1. Mo₄As₅P in Cm, no. 8: PET-MAD-S 1.6 (machine-learned potential) shear modulus (Hill average) 87.10 GPa, Young's modulus (Hill average) 211.0 GPa, highest zone-centre vibration of the computed cell 414.6 cm⁻¹, energy of mixing from Mo2P3 and Mo2As3 in the P-6m2 structure 24.26 meV/atom, Poisson's ratio (Hill average) 0.211, longitudinal speed of sound in a polycrystal 5.619 km/s
2. Sr₂Bi₃ in C2/m, no. 12, Sn dopant on a Bi site (SnBi) (9-fold site), 1 in 15: HSEsol density of states within about 0.4 eV of the Fermi level 0.346 states/eV per atom
3. BaY₂O₂ in I4/mmm, no. 139: DFT (PBEsol) lowest optical phonon at the zone centre (negative if imaginary) 34.17 cm⁻¹
4. L12 CrPt3 in Pm-3m, Ge substituting for Pt, 4.17% Ge: TASK density of states within about 0.4 eV of the Fermi level 0.974 states/eV per atom, spin polarisation near the Fermi level 53.25 %, net spin moment of the cell 26.47 μB, largest spin moment on one atom 3.581 μB
5. Pt₂NiCu₃ in C2/m, no. 12: GAM density of states within about 0.2 eV of the Fermi level 0.560 states/eV per atom
6. BaSr₃Pd (110) in Cmc2₁, no. 36, 22.2 Å film: DFT (PBEsol) surface energy 0.54 J/m2
7. Pt2Pd3Zn2 in C2/m, (100) surface, 4.4 Å film: hybrid DFT (HSE06) calculated band gap 0.00 eV
8. Hf₂RhAl₃ in R-3m, no. 166, Fe dopant on a Rh site (FeRh), 1 in 4: HSE03 density of states within about 0.4 eV of the Fermi level 0.583 states/eV per atom, spin polarisation near the Fermi level 0.21 %, net spin moment of the cell 2.031 μB, largest spin moment on one atom 3.072 μB